DFT results

Ti2NiAl in P4/mmm / r²SCAN / resistivity times mean free path along worst axis 30.3 ×10⁻¹⁶ Ω m² / spin polarisation of current 20 %
BiFe4Sb12 in Im-3 / r²SCAN / volume 23.6 Å³ per atom
LiTlUSe3 in Cmcm / r2SCAN+rVV10 / hole mass (along c) 3.6 m_e / hole mass (along a) 4.1 m_e / hole mass (along b) 6.8 m_e
Ca3Ga4Zn2 in C2/m / r²SCAN / unscreened plasma energy of free electrons 3.94 eV / least unscreened plasma energy over polarisations 3.50 eV / lowest plasmon 12.87 eV / plasmonic quality −ε1/ε2 at 633 nm 0.20 / sunlight absorbed by an opaque piece 42 % / daylight through a 10 nm film 26 %
Cs8Fe2O7 in P21/c / r2SCAN+U / electrons per atom (filled shells, Cs 5p) 5.9 / band centre from the valence band top (filled shells, Cs 5p) -8.67 eV / electrons per atom (filled shells, Fe 3d) 5.8 / band centre from the valence band top (filled shells, Fe 3d) -4.59 eV / electrons per atom (filled shells, O 2p) 5.3 / band centre from the valence band top (filled shells, O 2p) -1.43 eV
AgCl6MoRb in P312 / r2SCAN+U+rVV10 / mean Bader basin volume (Rb) 28.4 Å³ / mean Bader basin volume (Ag) 19.4 Å³ / mean Bader basin volume (Mo) 12.5 Å³ / mean Bader basin volume (Cl) 31.8 Å³
RbTiPo2 in C2/c / r2SCAN+rVV10 / field gradient Vzz (Rb) 0.59 ×10²¹ V/m² / field gradient's asymmetry (Rb) 0.58 / quadrupole coupling size (Rb) 1.89 MHz / highest NQR line (Rb) 0.997 MHz / field gradient Vzz (Ti) -3.19 ×10²¹ V/m² / field gradient's asymmetry (Ti) 0.12
Cu3Ni in Pmmm / r²SCAN / interband ε2 (3 eV) 9.5 / interband ε2 (5 eV) 5.5